First-principles data

Crystal, Symmetry, Case, Functional, Result
brookite TiO2, Pbca, -0.75% uniaxial strain along [100], rigid-ion Morse (force field), E_strained − E_unstrained 0.509 meV atom⁻¹; stress along the uniaxial loading direction (positive for tension) -1.904 GPa
MgPb2ZnTe4, P3m1, -, PBEsol+U+SOC, calculated E_g^dir 0.977 eV
TlMnBr3, Pm-3m, -, DFT-PBEsol, volume 27.9 Å^3/atom
TlAlPo2, I4/mcm, +3% biaxial strain in the (001) plane, DFT (LDA), volume 32.0 Å^3/atom